Simulation summary

formula & space group & system & functional & remark & largest displacement magnitude among host-lattice atoms [Å] \\
\hline
Mg9InSn2 & P4/mmm & neutral H interstitial, 24-atom cell & DFT (r2SCAN) & - & 0.027 \\
RbNaHgF6 & P312, no. 149 & neutral F self-interstitial, 27-site supercell & DFT (r2SCAN) & - & 0.793 \\
MgCd4S5 & I-4m2 & neutral Cd interstitial, 30-atom cell & DFT-PBEsol & - & 1.670 \\
Ba3Ga2 & P4/mbm, no. 127 & neutral interstitial Kr atom, 30-site supercell & DFT (r2SCAN) & - & 0.613 \\
Ba2Pd6BSb & C2/m, no. 12 & neutral Pd vacancy, 30-site supercell & DFT (r2SCAN) & - & 0.247 \\
Mg3Si2 & P4/mbm, no. 127 & neutral interstitial Kr atom, 40-site supercell & DFT (r2SCAN) & - & 0.678 \\
Fr2LiInCl6 & Fm-3m, no. 225 & neutral interstitial Kr atom, 40-site supercell & DFT (r2SCAN) & - & 0.597 \\
Si8CGe7 & Cm, no. 8 & neutral interstitial O atom, 32-site supercell & DFT-PBEsol & - & 0.185 \\
As & P-3m1 & neutral N interstitial, 36-atom cell & r2SCAN+D3(BJ) & - & 0.892 \\
ScHf2Zr4Ti & P4/mmm, no. 123 & neutral Ti self-interstitial, 32-site supercell & DFT (r2SCAN) & - & 0.481 \\
Hg3ZnTe4 & Amm2, no. 38 & neutral Hg self-interstitial, 32-site supercell & DFT (r2SCAN) & - & 0.238 \\
Hf3TiS4Se4 & P-3m1, no. 164 & neutral S self-interstitial, 36-site supercell & r2SCAN+D3(BJ) & - & 1.046 \\
C14 Laves phase Na2Ba & - & neutral interstitial N atom, 36-site supercell & DFT (r2SCAN) & - & 0.625 \\
CdHg4SSe4 & Imm2, no. 44 & neutral S self-interstitial, 30-site supercell & DFT (r2SCAN) & - & 1.140 \\
MoCu3Te4 & P-43m, no. 215 & neutral Cu self-interstitial, 32-site supercell & DFT (r2SCAN) & - & 0.082 \\
In2SnBr2I2 & P-1 & neutral Br interstitial, 35-atom cell & DFT-PBEsol & - & 1.804 \\
YSc3In2N6 & P3m1, no. 156 & neutral interstitial F atom, 48-site supercell & DFT (r2SCAN) & - & 2.690 \\
Cr2FeGaN & P4/mmm, no. 123 & neutral Fe vacancy, 30-site supercell & DFT (r2SCAN) & doubtful: the cell may not be fully relaxed & 0.155 \\
Zr2CuS4 & I41/amd, no. 141 & neutral S vacancy, 28-site supercell & DFT (r2SCAN) & - & 0.589 \\
SrMgAg5 & I-4m2 & neutral Sr interstitial, 28-atom cell & DFT (r2SCAN) & - & 1.313 \\
Fe6Co & R-3m, no. 166 & neutral interstitial C atom, 28-site supercell & DFT-PBEsol & - & 0.339 \\
CsNaC2 & Pbcm, no. 57 & neutral interstitial H atom, 32-site supercell & DFT (r2SCAN) & - & 0.206 \\
TlHgInCl6 & P312, no. 149 & neutral In self-interstitial, 27-site supercell & DFT (r2SCAN) & - & 3.133 \\
NiRhF6 & P312, no. 149 & neutral interstitial H atom, 24-site supercell & DFT (r2SCAN) & - & 0.281 \\